Simulation summary

| formula | system | functional | remark | intensity-weighted average harmonic wavenumber [cm-1] |
|---|---|---|---|---|
| bare buckled-dimer Si(100)-p(2×2) surface | band of the antisymmetric C-H stretch of CH3 bonded to Si (6 modes per cell) at the reacting site after the step SiMe3(NMe2) → SiMe3* + NMe2*, lateral cell size 1.2 nm² | GGA-PBEsol | the product may have lower forms | 3025 |